Fe2CoAl4 (I4/mmm) was studied in DFT (r2SCAN), where its μ_Fe equals 1.87 μB, its μ_Co equals -1.27 μB and its μ_Al equals -0.04 μB.